With r²SCAN, we obtain for hexagonal delafossite CuScO2 (at 600 K) a median phonon MFP for thermal transport of 31 nm, a median vg of heat-carrying phonons of 4.1 km s⁻¹ and a median τph (heat carriers) of 10 ps.
With r²SCAN, we obtain for yttrium scandium nitride (YScN2) (R-3m, no. 166) (at 600 K) a median phonon MFP for thermal transport of 11 nm, a median vg of heat-carrying phonons of 4.0 km s⁻¹ and a median τph (heat carriers) of 2.5 ps.